{"compound": "amorphous InGaZnO4 quenched at 270 K/ps", "system": "O atom (bonded to 3 In and 1 Ga; to 2 In and 1 Ga without the defect; 3.60 Å from the defect) at interstitial H (charge +1; as a hydroxyl; nearest metals In at 2.7 Å, Zn at 2.8 Å, In at 2.8 Å, In at 3.1 Å and In at 3.1 Å)", "method": "r2SCAN", "remark": "not checked against measurements; a learned potential made the glass; includes a lasting rearrangement of the glass; without the cell's charged background, about 0.2 eV higher per unit of positive charge; with the core hole its sign may differ", "initial-state O 1s core-level binding energy shift relative to the O average in the defect-free film [eV]": 0.38, "initial-state O 1s core-level shift (CLS) from the same atom's binding energy in the pristine structure [eV]": 0.54}
{"compound": "reaction HBr* → Br* + H* on N-terminated ε-TaN(10-11)", "method": "harmonic transition-state theory on r2SCAN+rVV10//rev-vdW-DF2", "remark": "the same calculation in rev-vdW-DF2 missed its lab check on barriers; the saddle is mainly another motion than the bond's breaking", "log10(kf/s⁻¹) at 200 °C": 11.8, "log10(kf/s⁻¹) at 300 °C": 12.0, "log10(kf/s⁻¹) at 400 °C": 12.1, "300 °C reverse rate constant per site at unit coverages, log10(k/s⁻¹)": -12.9, "log10 of the reactive uptake coefficient per gas-surface collision at T = 300 °C": 0.0}
{"compound": "(01-12) InF3 surface", "system": "reaction In* + 3 F* + 3 CH4(g) → In vacancy + In(CH3)3(g) + 3 HF(g) at a top In atom (originally bonded to 6 F), 1.17 nm² cell", "method": "ωB97M-V//r2SCAN+rVV10", "remark": "r2SCAN+rVV10 missed its lab check on which materials etch", "ΔE_overall per atom removed [eV]": 7.34}
{"compound": "the gas-phase dissociative electron attachment e⁻ + WO(OH)2 → W(OH)2 + O⁻", "method": "CCSD(T)//ωB97X-D3(BJ)", "remark": "not checked against measurements; a ground state's spin is unsure", "0 K thermochemical limit for the reaction [eV]": 6.23}